With ωB97X-D3(BJ), we obtain for the gas-phase reaction Mo(cyclo[CH2CHCHCHCHCHCH])(CO)2 + Si(CH3)(OSiH3)3 → Mo(cyclo[CH2CHCHCHCHCHCH])(Si(OSiH3)3)(CH3)(CO)2 (second reactant: a molecular model of a methyl; surface modeled: a low-k organosilicate) a Hirshfeld charge q_Mo in reactant 1 of 0.37 e, a length of the reacting Si–C bond in the second reactant of 1.84 Å, a second-reactant Mayer bond order for the Si–C bond that undergoes reaction of 1.22 and a Hirshfeld atomic charge of Si at the reaction center in reactant 2 of 0.57 e.